Computed values

| formula | symmetry | case | theory | remark | result |
|---|---|---|---|---|---|
| V2CrKO7 | P2/c | - | r2SCAN | - | largest single-site spin moment (m_max) 2.830 μB |
| Ni5Ge3 | C2/c | 15 GPa | PW91 | - | near-Fermi-level density of states (DOS, window half-width ≈ 0.4 eV) 0.526 states/eV per atom |
| In3AlSc2N6 | P1 | 5 GPa | SevenNet-0 (machine-learned potential) | - | cell volume per atom 14 Å3/atom |
| AlTiN2 | P-4m2 | - | PET-MAD-S 1.6 (machine-learned potential) | - | cell volume per atom 11 Å3/atom |
| PtSnS4 | P2/m | - | PBE+D3(BJ) | doubtful | average electronic part of the relative permittivity 12.32; n_avg (long-wavelength limit, mean over directions) 3.511 |
| WMo2Si6 | C222 | - | r2SCAN | - | GH 165.6 GPa; E_VRH 399.6 GPa; Poisson's ratio (Voigt–Reuss–Hill average) 0.207; longitudinal sound speed in the polycrystalline material 7.705 km s⁻¹; vt (polycrystal) 4.685 km s⁻¹; Debye characteristic temperature from elastic data 650.2 K |
| YInN2 | P4/mmm | - | r2SCAN | - | theoretical bandgap energy 0.0 eV |
| AlB3N2P2 | P3m1 | - | PBE+D3(BJ) | - | cell volume per atom 11 Å3/atom |
| Fe2HfBaSi2 | P4mm | ε_biax = -1.6% in the (100) plane | LDA | - | cell volume per atom 19 Å3/atom |
| AlGa3As4 | Cm | Cm ordered phase, 46% dissimilar pairs | PBEsol | - | calculated density 4.835 g/cm³; average distance from each atom to its closest neighbor 2.458 Å; lattice parameter a 13.21 Å; unit-cell parameter b 8.021 Å; unit-cell edge length c 9.586 Å; conventional unit cell angle β 133.6 degrees |
| MoWO6 | P4/mmm | 5 GPa | PBEsol | - | cell volume per atom 13 Å3/atom |
| Sc2Te3 | R-3m | - | PBE+D3(BJ) | - | elastic stiffness c33 55.01 GPa; elastic stiffness c44 17.89 GPa; Poisson's ratio (Voigt–Reuss–Hill average) 0.231; longitudinal sound speed in the polycrystalline material 3.414 km s⁻¹; vt (polycrystal) 2.019 km s⁻¹; Debye characteristic temperature from elastic data 218.2 K |
| Sb2Hf2O7 | Fd-3m | - | r2SCAN | - | cell volume per atom 13 Å3/atom |
| GaIn3N4 | C2/m | ε_biax = -0.8% in the (001) plane | GFN1-xTB (tight binding) | - | total energy per atom referenced to zero strain 1.619 meV per atom; direction-averaged in-plane stress σip (positive for tension) -1.932 GPa |
| InPd2Sr2 | C2/c | uniaxial strain ε = -0.8% along [001] | r2SCAN | - | longest Sr bond length in the first coordination shell 3.884 Å |
| TiSi | Cmmm | ε_biax = +2% in the (100) plane | PBE | - | cell volume per atom 15 Å3/atom |